r2SCAN+rVV10 run on Sc(NO3)3·5H2O (space group P-1) finished: Sc-site Vzz = 1.45 ×10²¹ V/m², EFG asymmetry parameter η at the Sc site = 0.73, Sc quadrupolar coupling constant CQ (absolute value) = 7.69 MHz, highest Sc NQR frequency = 1.55 MHz
r²SCAN run on tetragonal Ni-Rh-Cu-In compound NiRh4CuIn2 (space group P4/mmm, #123) finished: Cu-site Vzz = 0.28 ×10²¹ V/m², EFG asymmetry parameter η at the Cu site = 0.00, Cu quadrupolar coupling constant CQ (absolute value) = 1.48 MHz, highest Cu NQR frequency = 0.740 MHz
r²SCAN run on orthorhombic Au-In-Sn compound Au12In3Sn (space group Pmm2, #25) finished: Sn-site Vzz = -5.22 ×10²¹ V/m², EFG asymmetry parameter η at the Sn site = 0.12
r²SCAN run on CsAc2(IO6)(O2) (space group P2/m) finished: I-site Vzz = -5.41 ×10²¹ V/m², EFG asymmetry parameter η at the I site = 0.28, I quadrupolar coupling constant CQ (absolute value) = 89.9 MHz, highest I NQR frequency = 26.6 MHz